First-principles data

When Zn replacing In in trigonal indium antimonide (InSb) [#156] (1 in 18) is calculated with r2SCAN+D3(BJ) (remark: doubtful: it includes the strain energy of another functional's geometry), the substitutional energy is 0.47 eV.
When TaNbV2O10 [Pm] is calculated with LAK (remark: doubtful: it includes the strain energy of another functional's geometry), the formation energy is -2.68 eV per atom.
We ran PET-MAD-S 1.6 (machine-learned potential) on monoclinic Ge2BiSbTe5 [#8] and found that its volume is 32.7 Å³ per atom.
When the (010) face of orthorhombic platinum palladium silicide (PtPdSi2) [#26] (6.0 Å film) is calculated with DFT-r2SCAN, the DOS near E_F (about ±0.2 eV) is 0.436 states/eV per atom.